r2SCAN meta-GGA run on Bi₂Gd₄O₉ in I4/m, No. 87 finished: mean atomic volume = 17 Å³/atom
r2SCAN meta-GGA run on Hf4Ir2Pd2Sn2SbAs in R3m finished: theoretical E_gap = 0.5 eV